DFT results

r2SCAN+rVV10 predicts that Mn2AlO6 (P-31m) has a heat of formation of -2.23 eV per atom.